Computed values

compound & symmetry & functional & remark & net moment [μB per atom] \\
\hline
InGeTe$_3$ & #162 & r2SCAN+rVV10 & - & 0.00 \\
SnWO$_4$ (tin(II) tungstate) & #52 & r²SCAN & - & 0.00 \\
Cu$_2$CdGeTe$_2$S$_2$ & #5 & HSE & - & 0.00 \\
Cs$_2$SiS$_3$ & #12 & r²SCAN & - & 0.00 \\
Ca$_5$Al$_2$ & #166 & r²SCAN & - & 0.00 \\
Pd$_{15}$Cu$_4$Cd & #123 & r2SCANh & - & 0.23 \\
quadruple perovskite NdCu₃Fe₄O₁₂ & - & r2SCAN+U & 4f moments left out & 0.00 \\
Ba$_3$Sc$_2$O$_6$ & #139 & r²SCAN & - & 0.00 \\
Co$_{10}$Ge$_3$O$_{16}$ & #166 & r2SCAN+U & - & 0.41 \\
Nb$_5$Pd$_4$P$_4$ & #87 & r²SCAN & - & 0.00 \\
BaSr$_2$(PO$_4$)$_2$ & #166 & r²SCAN & - & 0.00 \\
MnPdO$_4$ & #65 & r2SCAN+U & - & 0.00 \\
Mn$_4$SiO$_4$(TeO$_3$)Cl$_2$ & #11 & r2SCAN+U+rVV10 & - & 0.00 \\
La$_2$SnSe$_5$ & #55 & HSEsol & - & 0.00 \\
calcium dicarbide-III & #12 & r2SCAN+rVV10 & - & 0.00 \\
HfTi$_3$C$_2$ & #164 & r²SCAN & - & 0.00 \\
beta-sodium monouranate & #61 & r²SCAN & - & 0.00 \\
Ti$_4$Co$_4$Si$_7$ & #139 & r²SCAN & - & 0.00 \\
Ba$_2$CdRuO$_6$ & #12 & r²SCAN & - & 0.20 \\
Cu2CdGeTe2Se2 & C2 & r²SCAN & - & 0.00 \\
zinc blende manganese monosulfide & - & r2SCAN+rVV10 & - & 0.00 \\
Mg$_3$CdTe$_4$ & #115 & HSE & - & 0.00 \\
Ba$_3$V$_2$O$_7$ & #139 & r2SCAN+U & - & 0.00 \\
oldhamite (calcium monosulfide) & - & r²SCAN & - & 0.00 \\
Heusler Co$_2$VSi & - & r²SCAN & - & 0.75 \\
Al2 Ce1 Cu4 & No. 139 & r²SCAN & - & 0.00 \\
CaNiGe$_3$ & #107 & r²SCAN & - & 0.00 \\
6H-SrMnO3 & P63/mmc & r²SCAN & - & 0.00 \\
Rb$_3$Au$_2$Br & #123 & r²SCAN & - & 0.00 \\
RuIn$_3$ & #136 & r²SCAN & - & 0.00 \\
Mg$_2$Ni$_7$ & #12 & GGA-PBEsol & the magnetic order is undecided & 0.19 \\
NaCl-type barium polonide & - & r2SCAN+rVV10 & - & 0.00 \\